Q: What does M06 give for monoclinic Rb2K2AgAuP2 (Pm) (-0.75% biaxial strain in the (010) plane)?
A: The computed smallest valence-to-conduction band gap at the same k-point is 2.432 eV.

Task: estimate the DFT-PBEsol result for La6In2N (Fm-3m) (remark: without LO-TO splitting).
Answer: highest optical phonon frequency at Γ 321 cm^-1

Task: estimate the DFT-r2SCAN result for NaRhBr6 (R-3) (remark: doubtful).
Answer: unit-cell parameter c 16.98 Å

Task: estimate the BLYP result for monoclinic Cd3SbBr3 (Pm).
Answer: volume per atom 42.0 Å³/atom

Task: estimate the DFT-PBEsol result for tetragonal LiTaPt2 (P4/mmm).
Answer: min. optical phonon freq. at Γ (imag. as negative) 98.55 cm^-1

Task: estimate the PET-OMat-S (machine-learned potential) result for Hf3NbN (Pm-3m).
Answer: speed of sound (longitudinal, polycrystalline) 4.749 km s⁻¹, shear sound speed (polycrystalline) 2.633 km s⁻¹ and Debye temperature from elastic constants 335.4 K

Q: What does DFT-r2SCAN give for CsAgBr2I (I4/mmm)?
A: The formation enthalpy is -1.13 eV/atom.

Task: estimate the OFR2 result for tetragonal MoRh (P4/mmm) (-0.8% biaxial strain in the (001) plane).
Answer: mean density of states in a window of roughly ±0.2 eV centred on EF 0.521 states/eV per atom, mean Fermi velocity ⟨vF⟩ 7.315 10⁵ m/s, elastic strain energy 3.380 meV/atom and mean in-plane normal stress in the tension-positive convention -4.060 GPa